DFT results

orthorhombic Cs2Pt2NiSe4 (Fmmm, No. 69) by r²SCAN+rVV10 → formation energy per atom -0.81 eV per atom